At the LDA level, cubic Mg2Sn shows a bulk modulus of 48 GPa. In experiments on it, the bulk modulus is 41.66 GPa (298 K, adiabatic).
According to MACE-MPA-0+D3(BJ) (machine-learned potential), orthorhombic Mg4O7Zn3 [Imm2] has a bulk modulus of 170 GPa.